DFT results

Within HSE06, intermetallic Nb$_{4}$CuGa (I422) is found to have an elastic constant C33 of 325.1 GPa, an elastic constant C44 of 121.8 GPa, a Poisson's ratio (Hill average) of 0.273, a longitudinal speed of sound in a polycrystal of 6.120 km/s, a transverse speed of sound in a polycrystal of 3.418 km/s and an elastic Debye temperature of 445.4 K.

TaReS3Te (P3m1) was studied in rVV10, where its elastic constant C33 equals 59.06 GPa, its elastic constant C44 equals 8.90 GPa, its largest spin moment on one atom equals 0.168 μB and its Poisson's ratio (Hill average) equals 0.334.

C$_{2}$InPTi$_{4}$ (P$\bar{6}$m2) was studied in PBEsol, where its elastic constant C33 equals 296.9 GPa, its elastic constant C44 equals 117.1 GPa, its Poisson's ratio (Hill average) equals 0.222, its longitudinal speed of sound in a polycrystal equals 7.397 km/s, its transverse speed of sound in a polycrystal equals 4.421 km/s and its elastic Debye temperature equals 612.1 K.

the yttrium copper phosphide YCu$_{3}$P (I4mm) was studied in HSE06, where its elastic constant C33 equals 132.2 GPa, its elastic constant C44 equals 50.69 GPa, its Poisson's ratio (Hill average) equals 0.324, its longitudinal speed of sound in a polycrystal equals 5.025 km/s, its transverse speed of sound in a polycrystal equals 2.562 km/s and its elastic Debye temperature equals 342.4 K.

Nb$_{3}$S$_{5}$Se$_{3}$Ti (P3m1) was studied in r2SCAN+rVV10, where its elastic constant C33 equals 47.33 GPa, its elastic constant C44 equals 9.38 GPa and its Poisson's ratio (Hill average) equals 0.255.

Within PBEsol, the ruthenium iridium nickel silicide RuIrNi$_{2}$Si$_{8}$ (P4/mmm) is found to have an elastic constant C33 of 230.1 GPa, an elastic constant C44 of 85.62 GPa, a Poisson's ratio (Hill average) of 0.365, a longitudinal speed of sound in a polycrystal of 6.213 km/s, a transverse speed of sound in a polycrystal of 2.861 km/s and an elastic Debye temperature of 398.3 K.

Within PBEsol, TiZrNb2Si2 (I4mm) is found to have an elastic constant C33 of 333.2 GPa, an elastic constant C44 of 74.27 GPa and a Poisson's ratio (Hill average) of 0.355.

the tantalum sulfide Ta$_{3}$S$_{2}$ (I4/mmm) was studied in rVV10, where its elastic constant C33 equals 61.47 GPa, its elastic constant C44 equals 24.52 GPa and its Poisson's ratio (Hill average) equals 0.224.

Within PBEsol, RuNi3Al4 (P4/mmm) is found to have an elastic constant C33 of 226.9 GPa, an elastic constant C44 of 119.9 GPa, a Poisson's ratio (Hill average) of 0.310, a longitudinal speed of sound in a polycrystal of 6.600 km/s, a transverse speed of sound in a polycrystal of 3.461 km/s and an elastic Debye temperature of 501.3 K.

Within B3LYP, B$_{2}$GeO$_{6}$Pb (R$\bar{3}$) is found to have an elastic constant C33 of 136.1 GPa, an elastic constant C44 of 39.85 GPa, a Poisson's ratio (Hill average) of 0.297, a longitudinal speed of sound in a polycrystal of 5.939 km/s, a transverse speed of sound in a polycrystal of 3.188 km/s and an elastic Debye temperature of 471.6 K.

BaPbF2Br2 (P4mm) was studied in PBEsol, where its elastic constant C33 equals 58.32 GPa, its elastic constant C44 equals 13.96 GPa, its Poisson's ratio (Hill average) equals 0.347, its longitudinal speed of sound in a polycrystal equals 3.269 km/s, its transverse speed of sound in a polycrystal equals 1.582 km/s and its elastic Debye temperature equals 186.3 K.

W4AlGe (I422) was studied in PBEsol, where its elastic constant C33 equals 398.9 GPa, its elastic constant C44 equals 126.6 GPa, its Poisson's ratio (Hill average) equals 0.319, its longitudinal speed of sound in a polycrystal equals 5.119 km/s, its transverse speed of sound in a polycrystal equals 2.642 km/s and its elastic Debye temperature equals 356.6 K.